DFT results

crystal & symmetry & case & theory & total spin magnetic moment of the cell [Bohr magnetons] & highest spin moment of any atom [Bohr magnetons] \\
\hline
ScN (scandium nitride) & I4/mmm & neutral native N interstitial (N_i), (001)-oriented, in-plane biaxial strain of -3%, supercell size 32 atoms & DFT (PBE) & 1.068 & 0.172 \\